Relaxed structures from a DFT study of Ruddlesden-Popper Ba4Ti3O10; (001) film at 0% biaxial strain

They can include metastable forms, forms that only their symmetry keeps from distorting, and reference structures, such as a clean host or a free molecule. Many lattices were held, and may come from another functional. Learned potentials proposed many of the starting structures, and made any amorphous part.

A crystal, started in the Ruddlesden–Popper n = 3 structure (Ba4Ti3O10), relaxed in PBEsol while clamped as a (001) film:
{"group": "Fmm2", "cell": {"a": 5.655, "b": 29.002, "c": 5.655}, "sites": [["Ba", "8c", 0, 0.0677, 0.4889], ["Ba", "8c", 0, 0.2015, 0.4904], ["O", "8c", 0, 0.0682, 0.0022], ["O", "8c", 0, 0.2041, 0.0014], ["O", "8d", 0.2461, 0, 0.7543], ["O", "16e", 0.2466, 0.1371, 0.752], ["Ti", "4a", 0, 0, 0.977], ["Ti", "8c", 0, 0.1377, 0.9799]]}

A crystal, started in the Ruddlesden–Popper n = 3 structure (Ba4Ti3O10), relaxed in r2SCAN+rVV10 while clamped as a (001) film:
{"group": "Fmm2", "cell": {"a": 5.678, "b": 29.117, "c": 5.678}, "sites": [["Ba", "8c", 0, 0.0677, 0.489], ["Ba", "8c", 0, 0.2018, 0.4904], ["O", "8c", 0, 0.0681, 0.002], ["O", "8c", 0, 0.2038, 0.0011], ["O", "8d", 0.2451, 0, 0.7551], ["O", "16e", 0.2459, 0.137, 0.7528], ["Ti", "4a", 0, 0, 0.9758], ["Ti", "8c", 0, 0.1374, 0.9786]]}

A crystal, started in the Ruddlesden–Popper n = 3 structure (Ba4Ti3O10), relaxed in LDA while clamped as a (001) film:
{"group": "Fmm2", "cell": {"a": 5.587, "b": 28.807, "c": 5.587}, "sites": [["Ba", "8c", 0, 0.0678, 0.4912], ["Ba", "8c", 0, 0.2017, 0.4927], ["O", "8c", 0, 0.0682, 0.9996], ["O", "8c", 0, 0.2042, 0.9989], ["O", "8d", 0.2478, 0, 0.7516], ["O", "16e", 0.2484, 0.1371, 0.7491], ["Ti", "4a", 0, 0, 0.9822], ["Ti", "8c", 0, 0.1377, 0.9864]]}
